Computed values

crystal & case & theory & remark & transition-state energy relative to that on the clean surface, both referenced to the gas phase [eV] \\
\hline
conversion of adsorbed 1,3-cyclohexadiene into cyclo[CH$_2$CHCHCHCHCH]* and H* on Mo(110) precovered with 1.7 C$_6$H$_6$/nm² & 1.75 nm² cell, chd: 1,3-cyclohexadiene & optB88-vdW//rev-vdW-DF2 & the same calculation in rev-vdW-DF2 missed its lab check on clean surfaces' barriers; the clean surface's cell may differ in width & 0.06 \\
elementary step CH$_3$CH$_2$I* ⟶ CH$_2$CH$_2$I* + H* on a Ru(0001) surface precovered with hexafluoroacetylacetonate at 1.3 nm⁻² & 1.59 nm² cell, hfac: hexafluoroacetylacetonate & optB88-vdW//rev-vdW-DF2 & the same calculation in rev-vdW-DF2 missed its lab check on clean surfaces' barriers; a reactant or product has no intact minimum; the clean surface's cell may differ in width; the clean surface's value is doubtful; further bonds break past the saddle & -0.22 \\